clean Ru(0001) vs. methylated amorphous SiO2 as a proxy for SiOCH, with Si-CH3 and OH densities of 2.8 and 1.4 nm⁻², initial uptake of bis(ethylcyclopentadienyl)ruthenium after the inhibitor hexafluoroacetylacetone (enol) (100 Pa; a layer with a one-molecule gap in each cell wherever it stays), precursor pressure at the surface 10 Pa / transition-state theory on rev-vdW-DF2//r2SCAN+rVV10 (no better than guessing on published processes) (remark: this method missed its lab check on sticking probabilities; first steps on ideal surfaces, not a film's selectivity; one patch of a glass that a learned potential made; the limits are for a further step that takes 1 s or no time; the slab may have a lower form; this approach missed its lab check on selectivity; uptake on Ru(0001) may be too high; uptake on SiOCH may be too high) / lower limit of the common logarithm of the Ru(0001)-to-SiOCH uptake-rate ratio at 150 °C 19.1 / upper limit of the common logarithm of the uptake rate on Ru(0001) divided by that on SiOCH, 150 °C 22.0